LiGaO₂ (110) surface (space group I-42d, No. 122), t_film = 4.7 Å
functional: DFT-r2SCAN
surface energy σ: 1.43 J/m^2